Simulation summary

| formula | functional | remark | segregation energy from its most stable site in bulk Ru (negative if bound) [eV] |
|---|---|---|---|
| Ga diffusion along the Σ7 (21-30)[0001] symmetric tilt grain boundary in hcp Ru | RPBE | the same calculation in r2SCAN missed its lab check | -0.81 |